mTASK predicts that Sc2PSbO8 (Cmmm) has a hole mass (harmonic mean over directions) of 2.093 m_e.

HSE06 predicts that IrCo6Pt (P-6m2) has a density of states within about 0.2 eV of the Fermi level of 0.305 states/eV per atom, a spin polarisation near the Fermi level of -37.29 % and a largest spin moment on one atom of 2.202 μB.

r2SCAN+rVV10 predicts that C10H4Cl5NO2S (P-1) (-2% uniaxial strain along [001]) has a calculated smallest direct gap of 2.368 eV.

BEEF-vdW predicts that HfNiSi2 (Pmn21) has a volume of 14.2 Å³/atom.